According to r²SCAN, Cs3AlGa2Bi3H3 (R3) (remark: doubtful: two programs disagree under PBEsol) has a mean Ga NN distance of 1.628 Å.

According to r²SCAN, AlGa4NP4 (Cm) has a mean Ga NN distance of 2.195 Å and a mean Al NN distance of 1.894 Å.

At the r²SCAN level, Rb2Ga2As2O (C2/m) shows a mean Ga NN distance of 1.885 Å.